- Ir4Y2Ge3Si (P-4m2): DFT-r2SCAN elastic constant (C11) 242 GPa, elastic constant (C12) 146 GPa, elastic constant (C13) 143 GPa, elastic constant (C33) 268 GPa, elastic constant (C44) 55.9 GPa, elastic constant (C66) 52.7 GPa
- In2AgF7 (R-3m): DFT-r2SCAN elastic constant (C11) 131 GPa, elastic constant (C12) 94.9 GPa, elastic constant (C13) 58.8 GPa, elastic constant (C33) 146 GPa, elastic constant (C44) 25.6 GPa, elastic constant (C14) 9.9 GPa
- Al2Ga (Pnma): DFT-r2SCAN elastic constant (C44) 29.4 GPa, elastic constant (C55) 19.4 GPa, elastic constant (C66) 28.5 GPa
- MoSn2F8 (P-1): r²SCAN+U+rVV10 elastic constant (C24) -2.1 GPa, elastic constant (C25) 4.9 GPa, elastic constant (C26) -4.3 GPa, elastic constant (C34) -12.0 GPa, elastic constant (C35) 3.4 GPa, elastic constant (C36) -7.2 GPa
- Y8S7 (Fm-3m): DFT-r2SCAN elastic constant (C11) 205 GPa, elastic constant (C12) 33.3 GPa, elastic constant (C44) 29.0 GPa
- MgNa3HP2O8 (P-1): DFT-r2SCAN elastic constant (C24) -1.4 GPa, elastic constant (C25) 6.6 GPa, elastic constant (C26) 6.6 GPa, elastic constant (C34) 6.8 GPa, elastic constant (C35) 8.2 GPa, elastic constant (C36) -2.7 GPa
- InPd12Y4 (Im-3m): DFT-r2SCAN elastic constant (C11) 174 GPa, elastic constant (C12) 114 GPa, elastic constant (C44) 28.7 GPa
- Al3Ru4Mn (P4/mmm): DFT-r2SCAN elastic constant (C11) 407 GPa, elastic constant (C12) 102 GPa, elastic constant (C13) 153 GPa, elastic constant (C33) 363 GPa, elastic constant (C44) 148 GPa, elastic constant (C66) 105 GPa